| compound | symmetry | case | method | result |
|---|---|---|---|---|
| GaPdLiCl6 | P-31c | Ge_Ga defect, 1/4 substitution | DFT-PBEsol | density of states within about 0.4 eV of the Fermi level 0.459 states/eV per atom |
| α-Co | P63/mmc | Pt_Co defect, Pt doping level: 6.25% | optB88-vdW | density of states within about 0.4 eV of the Fermi level 1.001 states/eV per atom; spin polarisation near the Fermi level -42.53 %; net spin moment of the cell 23.86 μB; largest spin moment on one atom 1.591 μB |
| ε-InAu3 | - | Cd_In defect, Cd doping level: 25% | revTPSS | density of states within about 0.4 eV of the Fermi level 0.309 states/eV per atom |
| Cu4SbAs | P4mm | - | AM05 | density of states within about 0.4 eV of the Fermi level 0.295 states/eV per atom |
| FeCoPtNi | Pmmm | - | DFT-PBEsol | density of states within about 0.4 eV of the Fermi level 0.846 states/eV per atom; spin polarisation near the Fermi level -38.52 %; largest spin moment on one atom 2.847 μB |
| WTaS3Se | P3m1 | V_W^{0} defect, supercell of 24 atoms | DFT-r2SCAN | density of states within about 0.4 eV of the Fermi level 0.576 states/eV per atom |
| MnCrO4 | Cmmm | V_O^{0} defect (next to 2 Cr and 1 Mn), supercell of 24 atoms | DFT-PBEsol | density of states within about 0.4 eV of the Fermi level 0.414 states/eV per atom; spin polarisation near the Fermi level -62.23 %; net spin moment of the cell 4 μB; largest spin moment on one atom 2.728 μB |
| NbTa2N3 | P-62c | - | DFT-r2SCAN | density of states within about 0.4 eV of the Fermi level 0.099 states/eV per atom |
| Zr2CN | P4/mmm | - | DFT-PBE | density of states within about 0.4 eV of the Fermi level 0.260 states/eV per atom; energy of mixing from ZrN and ZrC in the Fm-3m structure -47.67 meV/atom |
| orthorhombic CrB | - | W_Cr defect, 1/12 substitution | DFT-r2SCAN | density of states within about 0.4 eV of the Fermi level 0.618 states/eV per atom |
| D019 Al3Y | P63/mmc | V_Y^{0} defect, supercell of 24 atoms | DFT-r2SCAN | density of states within about 0.4 eV of the Fermi level 0.393 states/eV per atom |
| Si7CGe6 | P1 | - | GFN1-xTB (tight binding) | density of states within about 0.4 eV of the Fermi level 0.074 states/eV per atom |
| ZrSnTeSSe2 | - | isolated sheet | DFT-PBEsol | density of states within about 0.4 eV of the Fermi level 0.189 states/eV per atom; mean in-plane Young's modulus of the sheet 44.71 N/m |
| CdGeP2 | R3m | - | DFT (LDA) | density of states within about 0.4 eV of the Fermi level 0.266 states/eV per atom |
| TiHfC2 | R-3m | O_C defect, 1/14 substitution | DFT-r2SCAN | density of states within about 0.4 eV of the Fermi level 0.147 states/eV per atom |
| Fe2B | I4/mcm | Fe_B^{0} defect, supercell of 24 atoms | DFT-r2SCAN | density of states within about 0.4 eV of the Fermi level 0.578 states/eV per atom; spin polarisation near the Fermi level -16.29 %; net spin moment of the cell 36.46 μB; largest spin moment on one atom 2.276 μB |
| Co2FeAl | P4/mmm | Mo_Fe defect, Mo doping level: 25% | DFT-PBE | density of states within about 0.4 eV of the Fermi level 0.642 states/eV per atom; spin polarisation near the Fermi level 2.39 %; net spin moment of the cell 16.51 μB; largest spin moment on one atom 2.756 μB |
| simple cubic Ge | Pm-3m | Si_Ge defect, 1/32 substitution | LAK | density of states within about 0.4 eV of the Fermi level 0.428 states/eV per atom |
| TiS2 | P-3m1 | - | DFT-PBE | density of states within about 0.4 eV of the Fermi level 0.216 states/eV per atom |
| Ti4Zr4N5 | P-4m2 | - | DFT-r2SCAN | density of states within about 0.4 eV of the Fermi level 0.574 states/eV per atom |
| NbMoN2 | P-6m2 | Mn substituting for Mo, 1 in 9 | r2SCAN+rVV10 | density of states within about 0.4 eV of the Fermi level 0.361 states/eV per atom; spin polarisation near the Fermi level -1.02 %; net spin moment of the cell 4.155 μB; largest spin moment on one atom 3.879 μB |
| Mg4P2Se | P4/mmm | - | PBE+D3(BJ) | density of states within about 0.4 eV of the Fermi level 0.370 states/eV per atom |
| TaHfSe2Te2 | Pm | S_Se defect (next to 2 Hf and 1 Ta), 1/8 substitution | PBE+D3(BJ) | density of states within about 0.4 eV of the Fermi level 0.446 states/eV per atom |
| Na3InO2 | Pmmm | Zn_In defect, 1/4 substitution | DFT-r2SCAN | density of states within about 0.4 eV of the Fermi level 0.176 states/eV per atom |